polar Pca2₁ orthorhombic Hf<sub>0.5</sub>Zr<sub>0.5</sub>O<sub>2</sub> (zero stress, one Hf<sub>16</sub>Zr<sub>16</sub>O<sub>64</sub> SQS supercell, coherent switching path through the t-phase) was studied in DFT (PBEsol) (remark: not checked against measurements), where its barrier height for polarization switching equals 59.2 meV per formula unit and its spontaneous polarization P<sub>s</sub> (half the switched charge along c) equals 54.5 μC cm⁻².
Within DFT-LDA, aluminum- and titanium-doped Pca2_1 HfO<sub>2</sub> with the two dopants on 12.5% and 6.25% of the cation sites respectively and 3.12% of the O sites vacant for charge compensation (σ = 0, one Hf<sub>26</sub>Al<sub>4</sub>Ti<sub>2</sub>O<sub>62</sub> SQS supercell, coherent polarization reversal with polar/spacer layer exchange) (remark: not checked against measurements; the polar phase is strongly distorted) is found to have a barrier height for polarization switching of 37.4 meV per formula unit, a reaction energy of polarization switching, E<sub>final</sub> − E<sub>initial</sub>, without dopant rearrangement of 7.3 meV per formula unit and a spontaneous polarization P<sub>s</sub> (half the switched charge along c) of 46.1 μC cm⁻².
Within r2SCAN+rVV10, polar orthorhombic HfO<sub>2</sub> (space group 29) with a cation-site Si fraction of 6.25% ((111)-oriented film at -2% epitaxial strain, biaxial, one Hf<sub>30</sub>Si<sub>2</sub>O<sub>64</sub> special quasirandom structure, uniform switching through the t-phase) (remark: not checked against measurements; the path passes a structure below both polar states; the tetragonal structure is distorted) is found to have a barrier height for polarization switching of 11.3 meV per formula unit.
Al,Ta-codoped polar orthorhombic Hf<sub>0.5</sub>Zr<sub>0.5</sub>O<sub>2</sub> (Pca2₁) with 3.12% Al and 3.12% Ta on the cation sites (zero stress, one Hf<sub>15</sub>Zr<sub>15</sub>AlTaO<sub>64</sub> SQS supercell, best unconstrained minimum-energy path found for switching 32 f.u.) was studied in r2SCAN meta-GGA (remark: not checked against measurements), where its barrier height for polarization switching equals 39.6 meV per formula unit.
Within r2SCAN meta-GGA, Ca,Nb-codoped polar orthorhombic Hf<sub>0.5</sub>Zr<sub>0.5</sub>O<sub>2</sub> (Pca2₁) with 6.25% Ca and 12.5% Nb on the cation sites (zero stress, one Hf<sub>13</sub>Zr<sub>13</sub>Nb<sub>4</sub>Ca<sub>2</sub>O<sub>64</sub> SQS supercell, best unconstrained minimum-energy path found for switching 32 f.u.) (remark: not checked against measurements) is found to have a barrier height for polarization switching of 33.0 meV per formula unit.
Within r2SCAN+rVV10, B-substituted polar orthorhombic ZrO<sub>2</sub> with B on 6.25% of cation sites and 1.56% of the O sites vacant to compensate it (zero stress, one Zr<sub>30</sub>B<sub>2</sub>O<sub>63</sub> SQS supercell, best unconstrained minimum-energy path found for switching 32 f.u.) (remark: not checked against measurements; the saddle is unconfirmed) is found to have a barrier height for polarization switching of 61.7 meV per formula unit.
Within r2SCAN meta-GGA, polar orthorhombic (Pca21) HfO2 with Al on 18.8% of the cation sites and compensating vacancies on 4.69% of the O sites (stress-free, one quasi-random Hf26Al6O61 cell, lowest unconstrained path found for polarization reversal in 32 formula units) (remark: not checked against measurements; the polar phase is strongly distorted) is found to have a barrier height for polarization switching of 3.4 meV per formula unit.
Within HSE06 on r2SCAN+rVV10 geometries, Y-substituted polar orthorhombic ZrO<sub>2</sub> with Y on 6.25% of cation sites and 1.56% of the O sites vacant to compensate it ((111) film, in-plane biaxial strain -1%, a single quasi-random Zr<sub>30</sub>Y<sub>2</sub>O<sub>63</sub> configuration, best (lowest) unconstrained path found for reversing P in 32 f.u.) (remark: not checked against measurements) is found to have a barrier height for polarization switching of 27.6 meV per formula unit.
Within r2SCAN+rVV10, wurtzite Al<sub>0.67</sub>Sc<sub>0.33</sub>N doped with 8.33% B on the cation sites ((0001) film, -1% biaxial strain, Al<sub>28</sub>Sc<sub>16</sub>B<sub>4</sub>N<sub>48</sub> SQS cell, homogeneous polarization switching via the h-BN-like structure) (remark: not checked against measurements) is found to have a barrier height for polarization switching of 247.1 meV per formula unit and a reaction energy of polarization switching, E<sub>final</sub> − E<sub>initial</sub>, without dopant rearrangement of 20.5 meV per formula unit.
polar Pca2₁ orthorhombic Hf<sub>0.25</sub>Zr<sub>0.75</sub>O<sub>2</sub> (σ = 0, one Zr<sub>24</sub>Hf<sub>8</sub>O<sub>64</sub> SQS supercell, coherent polarization reversal with polar/spacer layer exchange) was studied in DFT (PBEsol) (remark: not checked against measurements; another path to the same state is lower), where its barrier height for polarization switching equals 102.1 meV per formula unit.
Sr-substituted polar orthorhombic ZrO<sub>2</sub> with Sr on 3.12% of cation sites and 1.56% of the O sites vacant to compensate it ((111) film, in-plane biaxial strain -2%, a single quasi-random Zr<sub>31</sub>SrO<sub>63</sub> configuration, best (lowest) unconstrained path found for reversing P in 32 f.u.) was studied in DFT-LDA (remark: not checked against measurements), where its barrier height for polarization switching equals 26.4 meV per formula unit.
Within DFT-LDA, polar orthorhombic (Pca21) ZrO2 with Al on 3.12% of the cation sites, Gd on 3.12% of the cation sites and compensating vacancies on 1.56% of the O sites (stress-free, one quasi-random Zr30AlGdO63 cell, uniform polarization reversal with the polar and spacer layers swapping roles) (remark: not checked against measurements) is found to have a barrier height for polarization switching of 26.1 meV per formula unit, a reaction energy of polarization switching, E<sub>final</sub> − E<sub>initial</sub>, without dopant rearrangement of 23.2 meV per formula unit and a spontaneous polarization P<sub>s</sub> (half the switched charge along c) of 47.3 μC cm⁻².
Within DFT-LDA, wurtzite Al0.83Sc0.17N with Y on 4.17% of the cation sites (stress-free, one quasi-random Al38Sc8Y2N48 cell, uniform polarization reversal through the layered hexagonal structure) (remark: not checked against measurements) is found to have a barrier height for polarization switching of 118.1 meV per formula unit and a reaction energy of polarization switching, E<sub>final</sub> − E<sub>initial</sub>, without dopant rearrangement of 0.9 meV per formula unit.
polar orthorhombic HfO<sub>2</sub> (space group Pca2_1) with 12.5% of the cations replaced by Ta and 6.25% of the anions replaced by N (zero stress, one Hf<sub>28</sub>Ta<sub>4</sub>O<sub>60</sub>N<sub>4</sub> SQS supercell, coherent switching path through the t-phase) was studied in DFT-LDA (remark: not checked against measurements; the tetragonal structure is distorted), where its barrier height for polarization switching equals 93.5 meV per formula unit, its reaction energy of polarization switching, E<sub>final</sub> − E<sub>initial</sub>, without dopant rearrangement equals -0.4 meV per formula unit and its spontaneous polarization P<sub>s</sub> (half the switched charge along c) equals 57.6 μC cm⁻².
aluminum- and scandium-doped Pca2_1 Hf<sub>0.5</sub>Zr<sub>0.5</sub>O<sub>2</sub> with the two dopants on 6.25% and 6.25% of the cation sites respectively and 3.12% of the O sites vacant for charge compensation (zero stress, one Hf<sub>14</sub>Zr<sub>14</sub>Al<sub>2</sub>Sc<sub>2</sub>O<sub>62</sub> SQS supercell, best unconstrained minimum-energy path found for switching 32 f.u.) was studied in r2SCAN+rVV10 (remark: not checked against measurements; a more distorted form of the stress-free polar phase is lower; its saddle is one of uniform reversal), where its barrier height for polarization switching equals 45.6 meV per formula unit.
Within DFT (PBEsol), wurtzite Al0.67Sc0.33N with Ca on 4.17% of the cation sites and Si on 4.17% of the cation sites (stress-free, one quasi-random Al28Sc16Si2Ca2N48 cell, uniform polarization reversal through the layered hexagonal structure) (remark: not checked against measurements) is found to have a barrier height for polarization switching of 66.1 meV per formula unit, a reaction energy of polarization switching, E<sub>final</sub> − E<sub>initial</sub>, without dopant rearrangement of 8.0 meV per formula unit and a spontaneous polarization P<sub>s</sub> (half the switched charge along c) of 109.4 μC cm⁻².
Within r2SCAN+rVV10, wurtzite GaN with La on 16.7% of the cation sites (stress-free, one quasi-random Ga40La8N48 cell, uniform polarization reversal through the layered hexagonal structure) (remark: not checked against measurements) is found to have a barrier height for polarization switching of 402.9 meV per formula unit, a reaction energy of polarization switching, E<sub>final</sub> − E<sub>initial</sub>, without dopant rearrangement of 10.0 meV per formula unit and a spontaneous polarization P<sub>s</sub> (half the switched charge along c) of 120.2 μC cm⁻².
Within DFT-LDA, polar orthorhombic ZrO<sub>2</sub> (space group 29) with a cation-site Ce fraction of 6.25% (stress-free, single Zr<sub>30</sub>Ce<sub>2</sub>O<sub>64</sub> special quasirandom structure, collective polarization reversal through the Pbcm intermediate with oxygen crossing the cation planes) (remark: not checked against measurements) is found to have a barrier height for polarization switching of 131.5 meV per formula unit, a reaction energy of polarization switching, E<sub>final</sub> − E<sub>initial</sub>, without dopant rearrangement of -0.1 meV per formula unit and a spontaneous polarization P<sub>s</sub> (half the switched charge along c) of 68.3 μC cm⁻².
wurtzite GaN with Lu on 4.17% of the cation sites (stress-free, one quasi-random Ga46Lu2N48 cell, lowest unconstrained path found for polarization reversal in 48 formula units) was studied in DFT-LDA (remark: not checked against measurements), where its barrier height for polarization switching equals 115.2 meV per formula unit.
Within r2SCAN meta-GGA, Sc,Ta-codoped polar orthorhombic HfO<sub>2</sub> (Pca2₁) with 3.12% Sc and 3.12% Ta on the cation sites (zero stress, one Hf<sub>30</sub>ScTaO<sub>64</sub> SQS supercell, coherent switching path through the t-phase) (remark: not checked against measurements) is found to have a barrier height for polarization switching of 90.9 meV per formula unit, a reaction energy of polarization switching, E<sub>final</sub> − E<sub>initial</sub>, without dopant rearrangement of -0.3 meV per formula unit and a spontaneous polarization P<sub>s</sub> (half the switched charge along c) of 52.1 μC cm⁻².
wurtzite Al<sub>0.75</sub>Sc<sub>0.25</sub>N doped with 8.33% La on the cation sites ((0001) film, in-plane biaxial strain +1%, a single quasi-random Al<sub>32</sub>Sc<sub>12</sub>La<sub>4</sub>N<sub>48</sub> configuration, best (lowest) unconstrained path found for reversing P in 48 f.u.) was studied in r2SCAN+rVV10 (remark: not checked against measurements), where its barrier height for polarization switching equals 56.2 meV per formula unit.
Sm-substituted polar orthorhombic ZrO<sub>2</sub> with Sm on 6.25% of cation sites and 1.56% of the O sites vacant to compensate it (σ = 0, one Zr<sub>30</sub>Sm<sub>2</sub>O<sub>63</sub> SQS supercell, coherent polarization reversal with polar/spacer layer exchange) was studied in DFT (PBEsol) (remark: not checked against measurements), where its barrier height for polarization switching equals 32.4 meV per formula unit, its reaction energy of polarization switching, E<sub>final</sub> − E<sub>initial</sub>, without dopant rearrangement equals 19.1 meV per formula unit and its spontaneous polarization P<sub>s</sub> (half the switched charge along c) equals 47.4 μC cm⁻².
Within DFT (PBEsol), polar orthorhombic Hf<sub>0.5</sub>Zr<sub>0.5</sub>O<sub>2</sub> (space group 29) with a cation-site Sn fraction of 6.25% (zero stress, one Hf<sub>15</sub>Zr<sub>15</sub>Sn<sub>2</sub>O<sub>64</sub> SQS supercell, coherent switching path through the t-phase) (remark: not checked against measurements) is found to have a barrier height for polarization switching of 54.5 meV per formula unit, a reaction energy of polarization switching, E<sub>final</sub> − E<sub>initial</sub>, without dopant rearrangement of 1.0 meV per formula unit and a spontaneous polarization P<sub>s</sub> (half the switched charge along c) of 52.8 μC cm⁻².
wurtzite AlN doped with 16.7% In on the cation sites ((0001) film, in-plane biaxial strain +1%, a single quasi-random Al<sub>40</sub>In<sub>8</sub>N<sub>48</sub> configuration, best (lowest) unconstrained path found for reversing P in 48 f.u.) was studied in HSE06 on r2SCAN+rVV10 geometries (remark: not checked against measurements), where its barrier height for polarization switching equals 89.1 meV per formula unit.